First-principles data

[SevenNet-l3i5 (machine-learned potential)] CuYAs₂ (space group C2/m), neutral Cu self-interstitial, 32-atom cell, chemical potentials of the pure elements: formation energy = 0.34 eV
[PET-MAD-S 1.6 (machine-learned potential)] CuScY (space group P31m), neutral Cu-site vacancy (3-fold site), 27-atom cell, chemical potentials of the pure elements: formation energy = 0.95 eV
[r2SCAN+rVV10] MgSiO3 (space group Imm2), neutral Mg-on-Si antisite (site 1 of 2), 30-atom cell, from the pure elements (remark: doubtful: it includes the strain energy of another functional's geometry): formation energy = 5.52 eV
[DFT-r2SCAN] Ga₈InAg₆ (space group R3̄), neutral Ga-site vacancy (9-fold site), 30-atom cell, chemical potentials of the pure elements (remark: doubtful): formation energy = 0.28 eV
[GAM] Mo₂Si₃C₅ (space group Cm), neutral Mo-site vacancy, 30-atom cell, chemical potentials of the pure elements (remark: doubtful: it includes the strain energy of another functional's geometry): formation energy = 1.11 eV
[r2SCAN+D3(BJ)] PtSeTe (space group C2/m), neutral Pt vacancy (next to 3 Se and 3 Te), 36-atom cell, from the pure elements: formation energy = 2.07 eV
[DFT-PBEsol] SnCuPd (space group I4/mmm), neutral antisite Sn on the Cu sublattice, 30-atom cell, chemical potentials of the pure elements: formation energy = 0.08 eV
[DFT-r2SCAN] ScGeSbTe₄ (space group P1), neutral Te-site vacancy (next to 1 Ge, 1 Sb and 2 Sc), 28-atom cell, chemical potentials of the pure elements (remark: doubtful: it includes the strain energy of another functional's geometry): formation energy = 1.49 eV
[SevenNet-0 (machine-learned potential)] PdTi₁₀Sb₅ (space group C2), neutral antisite Ti on the Sb sublattice (next to 2 Pd and 8 Ti), 32-atom cell, chemical potentials of the pure elements: formation energy = 1.27 eV
[BEEF-vdW] Cu2ZnSnSe2Te2 (space group Fmm2), neutral Se vacancy, 32-atom cell, from the pure elements (remark: doubtful: it includes the strain energy of another functional's geometry): formation energy = 1.58 eV
[PET-OMat-S+D3(BJ) (machine-learned potential)] SnHfSSe₃, neutral Se-site vacancy (site 2 of 3) in a sheet, 24-atom cell, chemical potentials of the pure elements: formation energy = 1.12 eV
[DFT-HSE06] TlCaTeI (space group R3m), neutral Te-site vacancy, 28-atom cell, chemical potentials of the pure elements (remark: doubtful: it includes the strain energy of another functional's geometry): formation energy = 3.26 eV